Compound  Symmetry  System  Method  Remark  Result
ZrRhAs  P4/nmm  -  r2SCAN  -  V/N 20.0 Å3/atom
Mn2Ge  P63/mmc  no spin  HSE06  doubtful: it includes the strain energy of another functional's geometry  ΔE vs. FM start 1999 meV per Mn atom
lutetium dicarbide  C2/c  -  PBEsol+U  -  N(E) within ~0.2 eV of E$_F$ 0.244 states/eV per atom
C$_2$H$_4$Sb$_4$  Cc  at p = 4.5 GPa  rVV10  without LO-TO splitting  highest Γ-point phonon frequency 2937 cm-1